Calculated properties

Q: What does r²SCAN+rVV10//rev-vdW-DF2 give for CH3CH2CH3* → CH3CH2CH2* + H* on Ir(100) (remark: the same calculation in rev-vdW-DF2 missed its lab check)?
A: The barrier height from the adsorbed reactant to the transition state is 0.30 eV and the transition-state level on the energy profile, with the gas-phase reactant as zero is -0.28 eV.

Q: What does optB88-vdW//rev-vdW-DF2 give for breakdown of CCCHC(O)CO already adsorbed on rhodium (100) into CCCHCO* and CO* (remark: the same calculation in rev-vdW-DF2 missed its lab check)?
A: The barrier height from the adsorbed reactant to the transition state is 0.26 eV.